Simulation summary

epsilon carbide (Fe₃C) was studied in r²SCAN, where its iron 3d occupation number per atom equals 6.6, its centre of gravity of the occupied Fe 3d states with respect to the Fermi energy equals -2.75 eV, its carbon 2p occupation number per atom equals 3.5 and its centre of gravity of the occupied C 2p states with respect to the Fermi energy equals -5.61 eV.

Within r2SCAN+rVV10, C₁₄N₄Cl₄F₆ [P1̄, #2] is found to have a carbon 2p occupation number per atom of 2.2, an occupied C 2p band centre relative to the VBM of -5.55 eV, a nitrogen 2p occupation number per atom of 3.5, an occupied N 2p band centre relative to the VBM of -3.36 eV, a chlorine 3p occupation number per atom of 5.0 and an occupied Cl 3p band centre relative to the VBM of -2.75 eV.

Pd12AgSn3 [P4/mmm] was studied in r²SCAN, where its palladium 4d occupation number per atom equals 9.4, its centre of gravity of the occupied Pd 4d states with respect to the Fermi energy equals -2.57 eV, its silver 4d occupation number per atom equals 9.8, its centre of gravity of the occupied Ag 4d states with respect to the Fermi energy equals -4.25 eV, its tin 5s occupation number per atom equals 1.4 and its centre of gravity of the occupied Sn 5s states with respect to the Fermi energy equals -7.71 eV.

Ni₂AuZn₃ [P4/mmm, #123] was studied in r²SCAN, where its nickel 3d occupation number per atom equals 9.1, its centre of gravity of the occupied Ni 3d states with respect to the Fermi energy equals -1.88 eV, its gold 5d occupation number per atom equals 9.8, its centre of gravity of the occupied Au 5d states with respect to the Fermi energy equals -5.23 eV, its zinc 3d occupation number per atom equals 10 and its centre of gravity of the occupied Zn 3d states with respect to the Fermi energy equals -7.60 eV.

Within r²SCAN, Pd₉Cu₂Bi [P4/mmm, #123] is found to have a palladium 4d occupation number per atom of 9.3, a centre of gravity of the occupied Pd 4d states with respect to the Fermi energy of -2.64 eV, a copper 3d occupation number per atom of 9.8, a centre of gravity of the occupied Cu 3d states with respect to the Fermi energy of -2.08 eV, a bismuth 6s occupation number per atom of 1.7 and a centre of gravity of the occupied Bi 6s states with respect to the Fermi energy of -11.31 eV.

Within r2SCAN+rVV10, La₆Bi₂Sb₃Te [C2/m, #12] is found to have a lanthanum 5d occupation number per atom of 2.0, a lanthanum 4f occupation number per atom of 0.2, a centre of gravity of the occupied La 4f states with respect to the Fermi energy of -1.76 eV, a bismuth 6s occupation number per atom of 1.6, a centre of gravity of the occupied Bi 6s states with respect to the Fermi energy of -10.61 eV and a bismuth 6p occupation number per atom of 3.7.

NaAsI₄ [C2/c, #15] was studied in r2SCAN+rVV10, where its arsenic 4s occupation number per atom equals 2.0, its occupied As 4s band centre relative to the VBM equals -10.01 eV, its arsenic 4p occupation number per atom equals 2.7, its iodine 5p occupation number per atom equals 5.3 and its occupied I 5p band centre relative to the VBM equals -1.35 eV.

Mg₂NbPt₃Bi₃ [Cc, #9] was studied in r²SCAN, where its niobium 4d occupation number per atom equals 4.1, its centre of gravity of the occupied Nb 4d states with respect to the Fermi energy equals -2.88 eV, its platinum 5d occupation number per atom equals 9.1, its centre of gravity of the occupied Pt 5d states with respect to the Fermi energy equals -4.05 eV, its bismuth 6s occupation number per atom equals 1.8 and its centre of gravity of the occupied Bi 6s states with respect to the Fermi energy equals -11.69 eV.

Within r²SCAN, HfMnGa₂ [P4/mmm, #123] is found to have a gallium 4p occupation number per atom of 2.3 and a centre of gravity of the occupied Ga 4p states with respect to the Fermi energy of -3.49 eV.

Within r²SCAN, Ti3Co [I-42m] is found to have a titanium 3d occupation number per atom of 2.9, a centre of gravity of the occupied Ti 3d states with respect to the Fermi energy of -1.47 eV, a cobalt 3d occupation number per atom of 7.9 and a centre of gravity of the occupied Co 3d states with respect to the Fermi energy of -2.21 eV.

Within r²SCAN, ordered Hf₀.₅Zr₀.₅Cu [P4/mmm, #123] is found to have a hafnium 5d occupation number per atom of 3.3, a centre of gravity of the occupied Hf 5d states with respect to the Fermi energy of -2.36 eV, a zirconium 4d occupation number per atom of 3.2, a centre of gravity of the occupied Zr 4d states with respect to the Fermi energy of -1.84 eV, a copper 3d occupation number per atom of 9.6 and a centre of gravity of the occupied Cu 3d states with respect to the Fermi energy of -3.45 eV.

Ti₂Ni₂CuAl₅ [P4/mbm, #127] was studied in r²SCAN, where its titanium 3d occupation number per atom equals 2.9, its centre of gravity of the occupied Ti 3d states with respect to the Fermi energy equals -1.86 eV, its nickel 3d occupation number per atom equals 8.9, its centre of gravity of the occupied Ni 3d states with respect to the Fermi energy equals -2.63 eV, its copper 3d occupation number per atom equals 9.7 and its centre of gravity of the occupied Cu 3d states with respect to the Fermi energy equals -3.68 eV.

Within r²SCAN, CeAm2N3 [Immm] is found to have a cerium 5d occupation number per atom of 1.6, a centre of gravity of the occupied Ce 5d states with respect to the Fermi energy of -2.78 eV, a cerium 4f occupation number per atom of 0.9, a centre of gravity of the occupied Ce 4f states with respect to the Fermi energy of -1.34 eV, an americium 6d occupation number per atom of 1.4 and a centre of gravity of the occupied Am 6d states with respect to the Fermi energy of -2.64 eV.

Within r2SCAN+rVV10, C22H13BrO3 [P-1] is found to have a carbon 2p occupation number per atom of 2.7, an occupied C 2p band centre relative to the VBM of -4.89 eV, a hydrogen 1s occupation number per atom of 0.7, an occupied H 1s band centre relative to the VBM of -5.40 eV, an oxygen 2p occupation number per atom of 4.6 and an occupied O 2p band centre relative to the VBM of -3.44 eV.

Within r2SCAN+rVV10, K₂Na₂NpS₄ [C2/m, #12] is found to have a potassium 3p occupation number per atom of 6.0, an occupied K 3p band centre relative to the VBM of -13.25 eV, a neptunium 6d occupation number per atom of 2.3, a neptunium 5f occupation number per atom of 3.9, an occupied Np 5f band centre relative to the VBM of -0.63 eV and a sulfur 3p occupation number per atom of 5.0.

Within r²SCAN, Ta2Co3Ge [P63/mmc] is found to have a germanium 4p occupation number per atom of 3.2 and a centre of gravity of the occupied Ge 4p states with respect to the Fermi energy of -4.67 eV.

Within r2SCAN+rVV10, K₃HTe [Pm3̄m, #221] is found to have a potassium 3p occupation number per atom of 6.0, an occupied K 3p band centre relative to the VBM of -13.64 eV, a hydrogen 1s occupation number per atom of 1.6, an occupied H 1s band centre relative to the VBM of -1.29 eV, a tellurium 5s occupation number per atom of 1.8 and an occupied Te 5s band centre relative to the VBM of -8.89 eV.

Within r²SCAN, ordered SrAu₂Ge₁.₅Si₀.₅ [P4̄m2, #115] is found to have a silicon 3p occupation number per atom of 3.1 and a centre of gravity of the occupied Si 3p states with respect to the Fermi energy of -3.41 eV.

WMo3Te2Se4S2 [P3m1] was studied in r2SCAN+rVV10, where its tungsten 5d occupation number per atom equals 5.3, its centre of gravity of the occupied W 5d states with respect to the Fermi energy equals -2.49 eV, its molybdenum 4d occupation number per atom equals 5.2, its centre of gravity of the occupied Mo 4d states with respect to the Fermi energy equals -3.51 eV, its tellurium 5s occupation number per atom equals 1.8 and its centre of gravity of the occupied Te 5s states with respect to the Fermi energy equals -11.44 eV.

Zr₄C₃P [P6₃/mmc, #194] was studied in r²SCAN, where its zirconium 4d occupation number per atom equals 2.8, its carbon 2p occupation number per atom equals 3.3, its centre of gravity of the occupied C 2p states with respect to the Fermi energy equals -2.92 eV, its phosphorus 3p occupation number per atom equals 3.8 and its centre of gravity of the occupied P 3p states with respect to the Fermi energy equals -3.14 eV.

La₃Ir₂Zn₉ [Immm, #71] was studied in r²SCAN, where its lanthanum 5d occupation number per atom equals 2.9, its centre of gravity of the occupied La 5d states with respect to the Fermi energy equals -2.32 eV, its lanthanum 4f occupation number per atom equals 0.2, its centre of gravity of the occupied La 4f states with respect to the Fermi energy equals -1.50 eV, its iridium 5d occupation number per atom equals 8.4 and its centre of gravity of the occupied Ir 5d states with respect to the Fermi energy equals -2.24 eV.

C₁₁H₁₆Cl₂HgN₄ [P1̄, #2] was studied in r2SCAN+rVV10, where its carbon 2p occupation number per atom equals 2.9, its occupied C 2p band centre relative to the VBM equals -4.41 eV, its chlorine 3p occupation number per atom equals 5.6 and its occupied Cl 3p band centre relative to the VBM equals -1.25 eV.

Mg3Mn2Al18 [Fd-3m] was studied in r²SCAN, where its manganese 3d occupation number per atom equals 6.1, its centre of gravity of the occupied Mn 3d states with respect to the Fermi energy equals -2.52 eV, its aluminum 3p occupation number per atom equals 2.3 and its centre of gravity of the occupied Al 3p states with respect to the Fermi energy equals -4.34 eV.

Within r2SCAN+rVV10, La₄InTe₂Se [P2/m, #10] is found to have a selenium 4p occupation number per atom of 4.5 and a centre of gravity of the occupied Se 4p states with respect to the Fermi energy of -4.17 eV.